Simulation summary

crystal  symmetry  system  functional  result  expt.
BaAu2GeS2Se2  P21212  -  DFT-HSE06  computed minimum direct band gap 1.715 eV  -
GaBr2I  C2/m  -  HSE06+D3  computed minimum direct band gap 2.992 eV; G_VRH 6.85 GPa; Hill Young's modulus EH 17.70 GPa; Poisson's ratio (Voigt–Reuss–Hill average) 0.293  -
PdSiS2Te  C2/m  on the lattice of PdGeS2Te  DFT-HSE06  computed minimum direct band gap 2.232 eV  -
CsNa2TaTeSe3  Cm  -  B3LYP  computed minimum direct band gap 2.928 eV  -
ZrPt4S7Se3  P3m1  +0.8% biaxial strain in the (0001) plane  DFT-HSE06  computed minimum direct band gap 1.121 eV  -
C17H15NO4  P1  +1% biaxial strain in the (001) plane  HSE06+D3(BJ)  computed minimum direct band gap 3.386 eV  -
AgAlTe2  I-42d  +3% biaxial strain in the (100) plane  optB86b-vdW  computed minimum direct band gap 1.053 eV  unstrained AgAlTe2 (chalcopyrite, I-42d): band gap 2.27 eV (300 K)
SnPtO4  Cmmm  +1.5% biaxial strain in the (100) plane, other dimensions held  HSEsol  computed minimum direct band gap 1.409 eV; ΔE vs. the undeformed cell 10.44 meV/atom; mean in-plane stress σ∥ (positive = tensile) 9.604 GPa  -
CdCN2  R-3m  -2.4% biaxial strain in the (0001) plane, other dimensions held  DFT-r2SCAN  computed minimum direct band gap 2.935 eV  -
Th3P4-type Hf3N4  -  -3% biaxial strain in the (110) plane  DFT-HSE06  computed minimum direct band gap 1.912 eV; ΔE vs. the undeformed cell 29.75 meV/atom; mean in-plane stress σ∥ (positive = tensile) -15.22 GPa  unstrained Hf3N4 (cubic (c-Hf3N4), I-43d): band gap 1.8 eV
Ba2LaTaO6  R-3  +1.5% uniaxial strain along [1-100]  DFT-PBEsol  computed minimum direct band gap 3.708 eV  -
ZrS3  P2_1/m  -  SCAN+rVV10  computed minimum direct band gap 1.504 eV  smallest direct gap 2.57 eV (ZrSe3 type, single crystal, E perpendicular to b, optical absorption)